DFT results

formula; space group; functional; energy of Mn²⁺'s emission from r2SCAN+U [eV]
LiZnVO4; Pna21, orthorhombic; r2SCAN+U, scaled to measurement; 2.25
MgB2H2F6; R-3, rhombohedral; r2SCAN+U, scaled to measurement; 2.20